Within DFT (r2SCAN), amorphous Al₀.₃₇Hf₀.₃₅La₀.₂₈OxNy (N/(N+O) = 0.49) (remark: a learned potential made the glass) is found to have a static dielectric constant of 18.5.
amorphous Al₂O₃-doped SiO₂ (22.7 mol% Al₂O₃) was studied in r²SCAN with HSE06's shift (remark: a learned potential made the glass), where its calculated Tauc gap equals 6.47 eV and its refractive index at 633 nm equals 1.513.
amorphous In₀.₆₃Ga₀.₂Sn₀.₁₇O₁.₅₈₅ was studied in r²SCAN+rVV10 (remark: a learned potential made the glass), where its density equals 6.564 g/cm³, its Young's modulus equals 112 GPa, its mean coordination of the cations equals 5.50, its mean bond length equals 2.098 Å and its formation energy equals -1.82 eV/atom.
amorphous ZnO-Ga₂O₃-MgO-In₂O₃ (20.2 mol% MgO, 11.3 mol% Ga₂O₃ and 7.7 mol% In₂O₃, balance ZnO) was studied in DFT (r2SCAN) (remark: a learned potential made the glass), where its static dielectric constant equals 11.6.
Within r²SCAN+rVV10, amorphous Ge₀.₃S₀.₇ (remark: a learned potential made the glass) is found to have a density of 2.528 g/cm³, a Young's modulus of 13.1 GPa, a mean coordination of 2.60, a mean bond length of 2.222 Å and a formation energy of -0.255 eV/atom.
amorphous Si₀.₆₁H₀.₃₉ (ρ = 2.115 g/cm³) was studied in r²SCAN+rVV10 (remark: a learned potential made the glass), where its Young's modulus equals 76.9 GPa, its mean coordination equals 4.01, its mean bond length equals 2.323 Å, its formation energy equals 0.214 eV/atom and its pressure equals 5.1 GPa.
Within r²SCAN with HSE06's shift, amorphous Si₀.₇₃Y₀.₁₁Al₀.₁Mg₀.₀₆OxNy (N/(N+O) = 0.2) (remark: a learned potential made the glass) is found to have a calculated Tauc gap of 5.47 eV and a refractive index at 633 nm of 1.697.
amorphous Zr₀.₆₃Hf₀.₂₅Lu₀.₁₂OxNy (N/(N+O) = 0.15) was studied in r²SCAN with HSE06's shift (remark: a learned potential made the glass), where its calculated Tauc gap equals 3.80 eV and its refractive index at 633 nm equals 2.264.
amorphous HfO₂-ZrO₂-BaO (16 mol% ZrO₂ and 11 mol% BaO, balance HfO₂) was studied in r²SCAN with HSE06's shift (remark: a learned potential made the glass), where its calculated Tauc gap equals 5.38 eV and its refractive index at 633 nm equals 2.069.
amorphous Te₃₇Ge₂₇Se₂₆S₁₀ was studied in DFT (r2SCAN) (remark: a learned potential made the glass), where its static dielectric constant equals 16.2.
amorphous TiO₂-Bi₂O₃-Ga₂O₃-Ta₂O₅ (19.6 mol% Bi₂O₃, 11.5 mol% Ga₂O₃ and 4.1 mol% Ta₂O₅, balance TiO₂) was studied in r²SCAN with HSE06's shift (remark: a learned potential made the glass), where its calculated Tauc gap equals 3.81 eV and its refractive index at 633 nm equals 2.334.
amorphous SiO₂-BaO-Al₂O₃-P₂O₅ (17.4 mol% BaO, 5.4 mol% Al₂O₃ and 3.3 mol% P₂O₅, balance SiO₂) was studied in DFT (r2SCAN) (remark: a learned potential made the glass), where its static dielectric constant equals 5.97.
Within r²SCAN with HSE06's shift, amorphous Se₅₂As₄₃Ag₅ (remark: a learned potential made the glass; this method failed a lab check: Tauc gap, between like materials) is found to have a calculated Tauc gap of 1.31 eV.
Within r²SCAN+rVV10, amorphous Si57B30Ca13 oxynitride with 54% N (remark: a learned potential made the glass) is found to have a density of 2.580 g/cm³, a Young's modulus of 112 GPa, a mean coordination of the cations of 3.93, a mean bond length of 1.789 Å and a formation energy of -1.85 eV/atom.
amorphous La44Ta31Al25 oxide was studied in r²SCAN with HSE06's shift (remark: a learned potential made the glass), where its calculated Tauc gap equals 5.23 eV and its refractive index at 633 nm equals 1.994.
Within r²SCAN+rVV10, amorphous S₆₆Ge₂₃Sb₁₁ (remark: a learned potential made the glass) is found to have a density of 2.999 g/cm³, a Young's modulus of 15.1 GPa, a mean coordination of 2.59, a mean bond length of 2.296 Å and a formation energy of -0.258 eV/atom.
amorphous Sn15Ge14Te71 was studied in r²SCAN with HSE06's shift (remark: a learned potential made the glass), where its refractive index at 1550 nm equals 4.774.
amorphous Ge15Te44Se41 was studied in r²SCAN+rVV10 (remark: a learned potential made the glass), where its density equals 4.947 g/cm³, its Young's modulus equals 16.5 GPa, its mean coordination equals 2.35, its mean bond length equals 2.548 Å and its formation energy equals -0.0195 eV/atom.
Within DFT (r2SCAN), amorphous Fe64Si16B15Hf5 (remark: a learned potential made the glass) is found to have a density of 7.455 g/cm³, a mean coordination of 11.9, a mean bond length of 2.516 Å and a formation energy of -0.104 eV/atom.
Within DFT (r2SCAN), Co₆₅P₂₄Y₁₁ glass (remark: a learned potential made the glass) is found to have a density of 7.164 g/cm³, a mean coordination of 11.5, a mean bond length of 2.602 Å and a formation energy of -0.361 eV/atom.
amorphous Al52Si40Sr8 oxide was studied in hybrid DFT (HSE06) (remark: a learned potential made the glass), where its calculated gap with tail states equals 5.55 eV.
amorphous Si60B40 oxide was studied in r²SCAN with HSE06's shift (remark: a learned potential made the glass), where its calculated Tauc gap equals 8.31 eV and its refractive index at 633 nm equals 1.466.
Within DFT (r2SCAN), amorphous Si₀.₆₃C₀.₂₉N₀.₀₈ (ρ = 2.592 g/cm³) (remark: a learned potential made the glass) is found to have a static dielectric constant of 15.6.
amorphous Al₂O₃-HfO₂-La₂O₃-TiO₂ (27.9 mol% HfO₂, 17.1 mol% TiO₂ and 12.4 mol% La₂O₃, balance Al₂O₃) was studied in DFT (r2SCAN) (remark: a learned potential made the glass), where its static dielectric constant equals 15.1.
amorphous Ge₃₈S₃₈Te₂₄ was studied in r²SCAN with HSE06's shift (remark: a learned potential made the glass), where its refractive index at 1550 nm equals 3.035.
Within r²SCAN+rVV10, amorphous Si₀.₉₂Mg₀.₀₈OxNy (N/(N+O) = 0.2) (remark: a learned potential made the glass) is found to have a density of 2.511 g/cm³, a Young's modulus of 101 GPa, a mean coordination of the cations of 4.06, a mean bond length of 1.693 Å and a formation energy of -2.50 eV/atom.
amorphous Co73B16Hf6Si5 was studied in DFT (r2SCAN) (remark: a learned potential made the glass), where its density equals 8.961 g/cm³, its mean coordination equals 12.1, its mean bond length equals 2.461 Å and its formation energy equals -0.0619 eV/atom.
Within r²SCAN with HSE06's shift, amorphous In70Sn25Ge5 oxide (remark: a learned potential made the glass) is found to have a refractive index at 633 nm of 2.088.
amorphous Si₀.₈₁La₀.₁₄Al₀.₀₅OxNy (N/(N+O) = 0.56) was studied in DFT (r2SCAN) (remark: a learned potential made the glass), where its static dielectric constant equals 9.88.
Within r²SCAN+rVV10, amorphous In₀.₅₇Ga₀.₃₃Al₀.₁O₁.₅ (remark: a learned potential made the glass) is found to have a density of 6.049 g/cm³, a Young's modulus of 110 GPa, a mean coordination of the cations of 5.11, a mean bond length of 2.045 Å and a formation energy of -1.99 eV/atom.
Within r²SCAN+rVV10, amorphous SiO₂-Al₂O₃-CaO (24.5 mol% CaO and 22.7 mol% Al₂O₃, balance SiO₂) (remark: a learned potential made the glass) is found to have a density of 2.666 g/cm³, a Young's modulus of 79.7 GPa, a mean coordination of the cations of 4.56, a mean bond length of 1.896 Å and a formation energy of -3.14 eV/atom.
amorphous Si95La5 oxide was studied in DFT (r2SCAN) (remark: a learned potential made the glass), where its static dielectric constant equals 4.27.